DFT results

Mo2ReSnS8 [Imm2], W substituting for Mo, 1 in 4 / HSE06 / D(E) averaged from about 0.4 eV below to about 0.4 eV above E_F 0.056 states/eV per atom
triclinic BiSb3Se8 [P1] / MS-PBEl / hole effective mass m_h* harmonically averaged over directions 0.340 mₑ
hexagonal Pt3In2 [P63/mmc] / BLYP / D(E) averaged from about 0.4 eV below to about 0.4 eV above E_F 0.226 states/eV per atom
Mg2Y2Pd8SnPb3 [Cm] / SevenNet-0 (machine-learned potential) / shear modulus (VRH average) 11.38 GPa / Young's modulus E in the Hill approximation 32.73 GPa / frequency of the highest optical mode at Γ in the computed cell 235.7 cm-1 / mixing enthalpy with respect to R-3m MgYPd4Sn2 and R-3m MgYPd4Pb2 -2.572 meV/atom / polycrystalline Poisson's ratio ν (Hill average) 0.439 / aggregate compressional wave velocity V_P 3.272 km/s